DFT results

According to r2SCAN shifted to the HSE06 gap, H6OsTh (space group R-3m) has a refractive index at 589 nm (across c) of 2.88 and a refractive index at 589 nm (along c) of 2.97.